Simulation summary

ZnMgGe4O10 [C2, no. 5] / DFT (r2SCAN) / energy of mixing from MgGe2O5 and ZnGe2O5 in the C2/c structure 0.209 meV/atom